DFT results

With transition-state theory on HSE06-D3(BJ)//r2SCAN+rVV10, we obtain for the reaction O-H* + HfCl4 → O-HfCl3* + HCl at a full inhibitor layer of octylphosphonic acid (bound by OctPO3H2 + OH* → PC8H18O3* + H2O; 4.1 per nm²), less one molecule per cell, on a-SiO₂ with a surface OH coverage of 4.1 per nm² (1.45 nm² cell, gas at 10 Pa) (remark: not checked against measurements; from a constrained structure, not a true saddle; one patch of a glass that a learned potential made; the reference layer relaxed to a lower form; the slab has a lower form; the top may be a constrained point on the way into the layer; with estimated vibrations) a log10 of the rate constant of the reaction from the adsorbed state in s⁻¹ (250 °C) of 8.3.
Calculations on the reaction O-H* + Hf(NMe2)4 → O-Hf(NMe2)3* + HNMe2 (Hf(NMe2)4 = tetrakis(dimethylamido)hafnium) at a full inhibitor layer of 1-octanethiol (bound by OctSH + OH* → C8H17S* + H2O; 4.2 per nm²) on a-HfO₂ with a surface OH coverage of 6.7 per nm² (1.19 nm² cell, gas at 10 Pa) with transition-state theory on rev-vdW-DF2//r2SCAN+rVV10 (remark: not checked against measurements; from a constrained structure, not a true saddle; one patch of a glass that a learned potential made; with estimated vibrations) yield a log10 of the rate constant of the reaction from the adsorbed state in s⁻¹ (250 °C) of -41.8.
Calculations on the reaction CoCp(CO)2 → Co(C5H5)(CO)* + CO* (CoCp(CO)2 = dicarbonyl(cyclopentadienyl)cobalt) at a full inhibitor layer of acetic acid (bound by AcOH → C2H3O2* + ½ H2; 6.7 per nm²), less one molecule per cell, on Cu(111) (clean surface) (1.48 nm² cell, gas at 10 Pa) with transition-state theory on optB88-vdW//r2SCAN+rVV10 (remark: not checked against measurements; the inhibitors move aside, over an unknown barrier; with estimated vibrations) yield a log10 of the rate constant of the reaction from the adsorbed state in s⁻¹ (250 °C) of -5.4.
With transition-state theory on optB88-vdW//r2SCAN+rVV10, we obtain for the reaction [C5H7O2]* + Mo(cht)(CO)3 → [C5H7O2]Mo(cht)(CO)2* + CO (Mo(cht)(CO)3 = tricarbonyl(cycloheptatriene)molybdenum) at a full inhibitor layer of acetylacetone (enol) (bound by Hacac → C5H7O2* + ½ H2; 3.4 per nm²), less one molecule per cell, on clean (100) surface of TiN (1.78 nm² cell, gas at 10 Pa) (remark: not checked against measurements; a spectator ligand has slipped on or left its metal; with estimated vibrations) a log10 of the rate constant of the reaction from the adsorbed state in s⁻¹ (250 °C) of -3.6.
With transition-state theory on rev-vdW-DF2//r2SCAN+rVV10, we obtain for the reaction [C9H21NO3Si]H* + Ru(EtCp)2 → [C9H21NO3Si]Ru(EtCp)* + EtCpH (Ru(EtCp)2 = bis(ethylcyclopentadienyl)ruthenium) at a full inhibitor layer of (3-aminopropyl)triethoxysilane (bound by APTES → SiC9H22NO3* + H*; 1.7 per nm²) on amorphous Si₃N₄ with 4.3 NH₂ and 4.3 NH per 100 Å² of surface (1.16 nm² cell, gas at 10 Pa) (remark: not checked against measurements; a spectator ligand has slipped on or left its metal; an unconfirmed saddle; its edge-sharing tetrahedra may be unusually reactive; one patch of a glass that a learned potential made; the reference layer relaxed to a lower form; the slab has a lower form; with estimated vibrations) a log10 of the rate constant of the reaction from the adsorbed state in s⁻¹ (250 °C) of -20.0.
Calculations on the reaction Ru(tmm)(CO)3 → C7H5O3Ru* + H* (by C-H scission; Ru(tmm)(CO)3 = tricarbonyl(trimethylenemethane)ruthenium) at a full inhibitor layer of imidazole (bound by imidazole → C3H3N2* + ½ H2; 4.4 per nm²) on Ru(0001) (clean surface) (1.57 nm² cell, gas at 10 Pa) with transition-state theory on rev-vdW-DF2//r2SCAN+rVV10 (remark: not checked against measurements; from a constrained structure, not a true saddle; the inhibitors move aside, over an unknown barrier; the top may be a constrained point on the way into the layer; with estimated vibrations) yield a log10 of the rate constant of the reaction from the adsorbed state in s⁻¹ (250 °C) of 0.8, a log10 of the reverse rate constant in s⁻¹ (250 °C) of 5.7 and a log10 of the reaction probability per collision (250 °C) of -12.2.
Calculations on the reaction [C6H13S]* + HfCp(NMe2)3 → NMe2* + [C6H13S]Hf(C5H5)(NMe2)2 (HfCp(NMe2)3 = (cyclopentadienyl)tris(dimethylamido)hafnium) at a full inhibitor layer of hexanethiol (bound by HexSH → C6H13S* + ½ H2; 6.1 per nm²) on bare W(110) (1.48 nm² cell, gas at 10 Pa) with transition-state theory on optB88-vdW//r2SCAN+rVV10 (remark: not checked against measurements; from a constrained structure, not a true saddle; with estimated vibrations) yield a log10 of the rate constant of the reaction from the adsorbed state in s⁻¹ (250 °C) of -133.6.
With transition-state theory on optB88-vdW//r2SCAN+rVV10, we obtain for the reaction WF6 → WF5* + F* at a full inhibitor layer of (dimethylamino)trimethylsilane (bound by SiMe3(NMe2) + H* → SiC3H9* + C2H7N; 2.7 per nm²) on amorphous Al2O3 with 7.2 OH per nm² (1.11 nm² cell, gas at 10 Pa) (remark: not checked against measurements; one patch of a glass that a learned potential made; the slab has a lower form; with estimated vibrations) a log10 of the rate constant of the reaction from the adsorbed state in s⁻¹ (400 °C) of 0.4.
Calculations on the reaction [C6H5N]H* + Hf(NMe2)4 → [C6H5N]Hf(NMe2)3* + HNMe2 (Hf(NMe2)4 = tetrakis(dimethylamido)hafnium) at a full inhibitor layer of aniline (bound by aniline + OH* → C6H6N* + H2O; 4.9 per nm²) on hydroxylated (0001) surface of wurtzite ZnO with 5.6 bridging OH groups per nm² (1.44 nm² cell, gas at 10 Pa) with transition-state theory on HSE06-D3(BJ)//r2SCAN+rVV10 (remark: not checked against measurements; from a constrained structure, not a true saddle; the polar slab has an unscreened field; with estimated vibrations) yield a log10 of the rate constant of the reaction from the adsorbed state in s⁻¹ (250 °C) of -66.5.